Calculated properties

near-interfacial V_O defect containing 2 added H atoms, a-HfO2 on a-In2O3 (a-HfO2 side of interface 1, d = 1.0 Å) was studied in TASK (remark: one site in one model; the passivant doesn't stay bonded at the defect; the same calculation in HSE06 missed its lab check), where its trap energy E_T − E_V for the +4/+2 transition, with respect to the a-In2O3 valence band equals 1.72 eV.